formula	space group	case	theory	remark	result
single Br atom inserted into amorphous WSi₂	-	averaged over supercells, no ZPE correction	PBEsol on rescaled r2SCAN geometries	not checked against measurements; the glass itself settled at a site, which makes this unsure; a site's energy may be too low, if the glass itself settled; a most stable site has a host atom moved to another place, and a lower one may have been missed; a learned potential made the glass	solution energy E_sol at the lowest-energy site (per atom, referenced to Br₂ gas) 1.12 eV
amorphous HfO2 with 6.7 F per nm²	-	surface F atom (bonded to Hf; 1.7 Å below the adsorbate-free surface's top heavy atom) beside intact adsorbed PH3, coverage 0.84 per nm²	r2SCAN on r2SCAN+rVV10 geometries	one small patch, and a learned potential made the glass; the surface is metastable, as it has a lower form; a bond of the surface opens	ground-state Bader charge of F -0.75 e; atoms-in-molecules (AIM) charge on F with the core vacancy present and its charge counted 0.01 e
gaseous As(NEt2)2(OH)	-	name: bis(diethylamino)(hydroxy)arsine	B2GP-PLYP-D3(BJ)//ωB97X-D3(BJ)	not checked against measurements; the ion is at best metastable	EA (adiabatic) -0.59 eV; VDE of the anion 1.26 eV
Si	No. 227	Bi_Si at the 90° Shockley partial, Burgers vector 1/6⟨112⟩, line along ⟨110⟩, glide plane (111), core structure: glide set, with the single-period reconstruction, one defect per 15.4 Å of line	HSE06 on r2SCAN geometries	the same calculation in r2SCAN missed its lab check	dislocation binding energy of the defect with charge +1, positive if attractive 0.45 eV